DFT results

| Crystal | Case | Functional | Remark | Result |
|---|---|---|---|---|
| Ti(OMe)4 adsorbed on amorphous SiO2 with 4.1 OH per nm² | coverage 0.69 per nm², intact | rev-vdW-DF2//r²SCAN+rVV10 | the same calculation in r2SCAN+rVV10 missed its lab check; one small patch, and a learned potential made the glass; counts from the monomer, though the vapour can be largely dimers; the surface is metastable, as it has a lower form | E_slab+ads − E_slab − E_ads,free -1.22 eV |
| SiCl4 precursor or reactant on a fluorinated α-Al2O3(0001) surface with 15.3 bridging fluorine atoms per nm² | coverage 0.73 per nm², intact | ωB97M-V//r²SCAN+rVV10 | not checked against measurements | E_slab+ads − E_slab − E_ads,free -0.36 eV |
| MoO2I2 adsorbate on the Si termination of hexagonal MoSi2(10-11) | - | rev-vdW-DF2 | this method missed its lab check | chemisorption or physisorption energy (negative if bound) -3.61 eV; ΔE_form (ref. Mo(s), HI(g), H2O(g), H2(g)) -4.19 eV |
| Bi(OtBu)3 adsorbed on bare Cu(111) | coverage 0.67 per nm², intact | rev-vdW-DF2 | the same calculation in r2SCAN+rVV10 missed its lab check | E_slab+ads − E_slab − E_ads,free -2.14 eV |
| TiCl4 on fluorinated m-HfO2(-111), surface F density 18.3 × 10¹⁴ cm⁻² | coverage 0.76 per nm², intact | r²SCAN+rVV10 | not checked against measurements; partly dissociated, with a bond stretched by over 18%; the surface is metastable, as it has a lower form; a bond of the surface opens | E_slab+ads − E_slab − E_ads,free -1.04 eV |
| CH4 on H-terminated Si(111), all top-layer Si dangling bonds capped by H | coverage 0.87 per nm², intact | RPA+rSE@PBEsol//r²SCAN+rVV10 | not checked against measurements | E_slab+ads − E_slab − E_ads,free -0.08 eV |
| W(CO)6 adsorbed on bare amorphous InGaZnO4 | coverage 0.86 per nm², intact | rev-vdW-DF2//r²SCAN+rVV10 | not checked against measurements; one small patch, and a learned potential made the glass; a bond of the surface opens | E_slab+ads − E_slab − E_ads,free -0.88 eV |
| MoBr3 on Mo(110) with 8.0 preadsorbed O atoms per nm² | 1.12 nm² cell | optB88-vdW//rev-vdW-DF2 | the same calculation in rev-vdW-DF2 missed its lab check on clean surfaces; the layer rearranges into a higher form than its reference, and a lower one may exist | chemisorption or physisorption energy (negative if bound) -4.46 eV |
| MoO2Cl2 adsorbed on TiN(111), with a full layer of NH in the places of the next N | coverage 1.08 per nm², intact | rev-vdW-DF2 | not checked against measurements; an idealized termination | E_slab+ads − E_slab − E_ads,free -0.93 eV |
| AlMe2Cl adsorbed on β-Si3N4(0001) with 6.0 OH and 6.0 NH per nm² | coverage 0.67 per nm², intact | CCSD(T)-corrected RPA+rSE//r²SCAN+rVV10 | not checked against measurements; counts from the monomer, though the vapour can be largely dimers; the surface is metastable, as it has a lower form; a bond of the surface opens | E_slab+ads − E_slab − E_ads,free -1.46 eV |
| SiH4 adsorbed on Si-terminated C54-TiSi2(111) precovered with 4.4 CH3CH(CH3)O per nm² | 1.36 nm² cell | optB88-vdW//rev-vdW-DF2 | the same calculation in rev-vdW-DF2 missed its lab check on clean surfaces; the surface itself rearranges; the layer rearranges into a lower form than its reference; an adsorbed state may be short-lived; it may split as it lands; the search may have missed a lower arrangement of the layer | chemisorption or physisorption energy (negative if bound) -0.22 eV |
| CO on Ru(0001) with 7.9 preadsorbed O atoms per nm² | 1.02 nm² cell | RPBE//rev-vdW-DF2 | the same calculation in rev-vdW-DF2 missed its lab check on clean surfaces | chemisorption or physisorption energy (negative if bound) -1.17 eV; adsorption energy difference from the bare surface (positive if weaker) 0.48 eV |
| Ru(acac)3 adsorbed on 4H-SiC(0001), with one OH on each top Si atom | coverage 0.56 per nm², intact | rev-vdW-DF2//r²SCAN+rVV10 | not checked against measurements; an idealized termination | E_slab+ads − E_slab − E_ads,free -0.57 eV |
| CH3 adsorbed on Si-terminated ZrSi2(021) (axes c < a < b) | - | RPBE//rev-vdW-DF2 | the same calculation in rev-vdW-DF2 missed its lab check | chemisorption or physisorption energy (negative if bound) -2.29 eV; E_f (vs. CH4(g), H2(g)) 0.08 eV |
| ClF3 on the hydroxylated (-111) facet of monoclinic-phase ZrO2 bearing 4.5 bridging OH nm⁻² | coverage 0.75 per nm², intact | rev-vdW-DF2//r²SCAN+rVV10 | not checked against measurements; at best metastable, as a reacted form is lower in r2SCAN+rVV10 | E_slab+ads − E_slab − E_ads,free -1.57 eV |
| BCl3 adsorbed on bare W(110) | coverage 0.88 per nm², intact | r²SCAN+rVV10 | this method missed its lab check; at best metastable, as a reacted form is lower in r2SCAN+rVV10 | E_slab+ads − E_slab − E_ads,free -2.35 eV |